DFT results

r2SCAN+rVV10 gives the ligand transfer F* + AlCl(CH3)2 → Cl* + AlF(CH3)2, which hands Cl to a top In atom (originally bonded to 3 O and 3 F) on fluorine-terminated bixbyite-type In2O3(111) with a F surface density of 3.4 nm⁻² (1.78 nm^2 surface supercell) a length of the Cl–In bond formed in the reaction, in the product geometry of 2.62 Å.